{"formula": "monoclinic Sn3Pb3S2Se4", "sg": "C2", "case": "under biaxial strain of +1% in the (010) plane", "xc": "DFT-r2SCAN", "volume [Å^3/atom]": 28.1}
{"formula": "orthorhombic Y2ZnAl", "sg": "Immm", "xc": "SG4", "volume [Å^3/atom]": 22.5}
{"formula": "AgBC4N4", "sg": "P-43m", "xc": "DFT-PBEsol", "volume [Å^3/atom]": 18.4}
{"formula": "tetragonal TaNiTi2", "sg": "P4/mmm", "xc": "rev-vdW-DF2", "volume [Å^3/atom]": 15.4}
{"formula": "monoclinic CaMgPO4F", "sg": "C2/c", "xc": "PBEsol0", "volume [Å^3/atom]": 11.2}
{"formula": "rhombohedral Ga4NP3", "sg": "R3m", "xc": "PET-OMAD-S (machine-learned potential)", "volume [Å^3/atom]": 17.8}
{"formula": "MgZn2AsClI2", "sg": "Pm", "xc": "vdW-DF-C09", "volume [Å^3/atom]": 28.5}
{"formula": "In2NP", "sg": "R3m", "xc": "DFT-r2SCAN", "volume [Å^3/atom]": 20.3}
{"formula": "Y2TaVO8", "sg": "I-4m2", "xc": "PET-OMAD-S (machine-learned potential)", "volume [Å^3/atom]": 13.8}
{"formula": "monoclinic SrCa2Cd3O6", "sg": "C2/m", "xc": "DFT-r2SCAN", "volume [Å^3/atom]": 13.9}
{"formula": "rhombohedral SrReF6", "sg": "R-3", "xc": "SevenNet-0+D3(BJ) (machine-learned potential)", "remark": "doubtful: it relaxed to a cell whose proportions differ from the given one's by over 8%", "volume [Å^3/atom]": 17.3}
{"formula": "cubic BaSrMg4", "sg": "F-43m", "xc": "SCAN", "volume [Å^3/atom]": 32.7}